First-principles data

Formula; Space group; Case; Theory; Result
scandium nickel silicide (Sc2Ni2Si); Immm, no. 71; -; optB88-vdW; density of states within about 0.2 eV of the Fermi level 0.823 states/eV per atom
titanium rhodium telluride (Ti6RhTe2); P-62m, no. 189; -; PBEsol+SOC; density of states within about 0.2 eV of the Fermi level 0.893 states/eV per atom
Ti3Zn2Ga intermetallic; P-3m1, no. 164; using the Sc3Zn2Ga cell parameters; r2SCAN meta-GGA; "density of states within about 0.2 eV of the Fermi level 0.908 states/eV per atom; Drude plasma energy (mean over directions) 2.557 eV; Drude plasma energy (in the basal plane) 2.497 eV; Drude plasma energy (along c) 2.672 eV; resistivity times mean free path, ρλ (mean over directions) 18.25 10⁻¹⁶ Ω m²; resistivity times mean free path, ρλ (in the basal plane) 18.91 10⁻¹⁶ Ω m²"
Hf2Au3Li intermetallic; P4mm, no. 99; using the Hf2Au3Cu cell parameters; r2SCAN meta-GGA; "density of states within about 0.2 eV of the Fermi level 0.481 states/eV per atom; Drude plasma energy (mean over directions) 3.072 eV; Drude plasma energy (in the basal plane) 3.451 eV; Drude plasma energy (along c) 2.120 eV; resistivity times mean free path, ρλ (mean over directions) 25.78 10⁻¹⁶ Ω m²; resistivity times mean free path, ρλ (in the basal plane) 21.39 10⁻¹⁶ Ω m²"
Pd3Ag3Sn2; P-6m2; -; r²SCAN+rVV10; density of states within about 0.2 eV of the Fermi level 0.397 states/eV per atom
IrCuZn4 intermetallic; P4/mmm, no. 123; -; r²SCAN+rVV10; density of states within about 0.2 eV of the Fermi level 0.307 states/eV per atom
YNb2Ni2 intermetallic; I4/mmm, no. 139; -; N12; density of states within about 0.2 eV of the Fermi level 1.398 states/eV per atom
lutetium gold germanide (LuAuGe); P6_3mc, no. 186; uniaxial strain ∥ [1-100]: +2%; HSE06 hybrid DFT; density of states within about 0.2 eV of the Fermi level 0.095 states/eV per atom
strontium europium copper arsenide (SrEuCu2As2); P-3m1, no. 164; -; GGA-PBEsol; "density of states within about 0.2 eV of the Fermi level 0.947 states/eV per atom; spin polarisation near the Fermi level 92.25 %; shear modulus (Hill average) 46.88 GPa; Young's modulus (Hill average) 115.0 GPa; elastic constant C11 160.5 GPa; elastic constant C12 42.70 GPa"
CGeSi8; R3m, no. 160; (10-10)-plane biaxial strain: +0.5%; DFT-LDA; density of states within about 0.2 eV of the Fermi level 0.075 states/eV per atom
MnPd2Pb intermetallic; Fm-3m, no. 225; +2.4% biaxial strain in (001), no Poisson relaxation; LAK; "density of states within about 0.2 eV of the Fermi level 0.395 states/eV per atom; mean Fermi velocity 7.648 10⁵ m/s; spin polarisation near the Fermi level -14.78 %; largest spin moment on one atom 4.354 μB; energy relative to the unstrained cell 10.37 meV/atom; mean in-plane stress, positive in tension 3.575 GPa"
Ni2Ag3 intermetallic; R-3m, no. 166; -; r²SCAN+rVV10; "density of states within about 0.2 eV of the Fermi level 0.769 states/eV per atom; spin polarisation near the Fermi level -59.07 %"
yttrium aluminum silicide (YAlSi); P4/nmm, no. 129; -; rev-vdW-DF2; density of states within about 0.2 eV of the Fermi level 0.484 states/eV per atom
LaCuNiGe2; I-4m2; on the lattice of LaCuAuGe2; WC; density of states within about 0.2 eV of the Fermi level 0.522 states/eV per atom
NiCu3 intermetallic; I4/mmm, no. 139; -; GGA-PBEsol; "density of states within about 0.2 eV of the Fermi level 0.466 states/eV per atom; mean Fermi velocity 5.419 10⁵ m/s; Drude plasma energy (mean over directions) 6.177 eV; Drude plasma energy (in the basal plane) 6.013 eV; Drude plasma energy (along c) 6.492 eV; resistivity times mean free path, ρλ (mean over directions) 8.044 10⁻¹⁶ Ω m²"
antiperovskite AlCCo3; -; -; DFT-LDA; density of states within about 0.2 eV of the Fermi level 0.496 states/eV per atom
Zr3Ga5 intermetallic; Pmmm, no. 47; using the Ti3Ga5 cell parameters; r2SCAN meta-GGA; density of states within about 0.2 eV of the Fermi level 0.358 states/eV per atom
WMo2 intermetallic; P4/mmm, no. 123; using the TaMo2 cell parameters; MS2; density of states within about 0.2 eV of the Fermi level 0.514 states/eV per atom
Ta2W2Mo intermetallic; C2/m, no. 12; -; r2SCAN meta-GGA; density of states within about 0.2 eV of the Fermi level 0.499 states/eV per atom
MgAgInAl; Cm; on the lattice of MgAgInGa; HSE06 hybrid DFT; "density of states within about 0.2 eV of the Fermi level 0.233 states/eV per atom; mean Fermi velocity 11.26 10⁵ m/s"
CaScAu2Ga2 intermetallic; P-3m1, no. 164; under an applied pressure of 4 GPa; r²SCAN+SOC; density of states within about 0.2 eV of the Fermi level 0.367 states/eV per atom
vanadium iron cobalt germanide (VFeCoGe); F-43m, no. 216; -; GGA-PBEsol; "density of states within about 0.2 eV of the Fermi level 0.533 states/eV per atom; mean Fermi velocity 1.900 10⁵ m/s; spin polarisation near the Fermi level 83.37 %; largest spin moment on one atom 1.061 μB"
HfNbGe2; Imm2; -; r²SCAN+SOC; "density of states within about 0.2 eV of the Fermi level 0.750 states/eV per atom; mean Fermi velocity 2.559 10⁵ m/s"
tetragonal Ni3Ta; -; -; r2SCAN meta-GGA; "density of states within about 0.2 eV of the Fermi level 0.363 states/eV per atom; mean Fermi velocity 4.522 10⁵ m/s; Drude plasma energy (mean over directions) 4.353 eV; Drude plasma energy (in the basal plane) 4.493 eV; Drude plasma energy (along c) 4.058 eV; resistivity times mean free path, ρλ (mean over directions) 13.31 10⁻¹⁶ Ω m²"